PhSH adsorbed on Si(100)-(2×1), with one Cl on each dimer atom, associative (non-dissociative) adsorption at 0.85 nm⁻² by r2SCAN+rVV10 => closest nonbonded contact between adsorbate C and surface Cl 3.35 Å